When Rb2CoGaS4 in C2 is calculated with r2SCAN, the E_f is -0.98 eV per atom.
We ran r2SCAN+U on FeF2 in P2/m and found that its E_f is -2.48 eV per atom. In the lab, FeF2 (P42/mnm) shows a formation enthalpy of -703 kJ/mol (298 K).